potassium hexahydridosilicate (Fm-3m) / PET-MAD-S 1.6 (machine-learned potential) / isotropic shear modulus μ (Hill approximation) 11.25 GPa / VRH Young's modulus 28.58 GPa / C11 33.05 GPa / C12 14.52 GPa / C44 12.81 GPa / polycrystalline Poisson's ratio ν (Hill average) 0.270
ordered BaMg2Si1.5Ge0.5O7 (Pm) / MACE-MPA-0 (machine-learned potential) / isotropic shear modulus μ (Hill approximation) 31.74 GPa / VRH Young's modulus 83.84 GPa / polycrystalline Poisson's ratio ν (Hill average) 0.321 / vL (polycrystal) 5.863 km/s / transverse acoustic velocity vT in polycrystalline form 3.013 km/s / Debye temperature from elastic constants 408.3 K
Ba1 Ge1 Li2 O4 (I-42m) / MACE-MPA-0 (machine-learned potential) / isotropic shear modulus μ (Hill approximation) 35.96 GPa / VRH Young's modulus 93.45 GPa / C11 133.5 GPa / C12 62.40 GPa / C13 51.69 GPa / C33 107.1 GPa
NiSeO4 (Cmcm) / DFT (PBEsol) (remark: not the ground state) / isotropic shear modulus μ (Hill approximation) 46.73 GPa / VRH Young's modulus 118.3 GPa / largest atomic spin magnetic moment 1.582 μB / polycrystalline Poisson's ratio ν (Hill average) 0.266 / vL (polycrystal) 5.479 km/s / transverse acoustic velocity vT in polycrystalline form 3.093 km/s